## Li₂HfBr₆ [No. 148]
RS-DDH results
theoretical band gap: 5.48 eV

## CuAuHgSiSe4 [I-4]
LDA results
theoretical band gap: 0.00 eV

## Ti3Al5 [Fmm2]
AM05 results
theoretical band gap: 0.00 eV

## Ca₃Ga₂As₄ [No. 15]
SCAN results
theoretical band gap: 0.85 eV

## ordered SrZr₀.₅Ti₀.₅O₃ [No. 12]
PBEsol results
theoretical band gap: 2.66 eV

## SrAlGaB₂O₇ [No. 146], +1.5% biaxial strain in the (0001) plane
HSE06 results
theoretical band gap: 6.03 eV

## YScV₂O₈ [No. 82]
GW (G₀W₀@r2SCAN) results
theoretical band gap: 4.26 eV

## chalcopyrite-type CuPN₂, +0.8% uniaxial strain along [001]
AM05 results
theoretical band gap: 1.73 eV

## NaZnSeH [R-3m]
rev-vdW-DF2 results
theoretical band gap: 1.94 eV

## Ti₃TaAl₂C₂ [No. 156], on the lattice of Ti3TaIn2C2
OFR2 results
theoretical band gap: 0.00 eV

## ordered AlP₀.₅Sb₀.₅ [No. 122]
HSE06 results
theoretical band gap: 1.80 eV

## MgHfIrGa [No. 216]
rSCAN results
theoretical band gap: 1.23 eV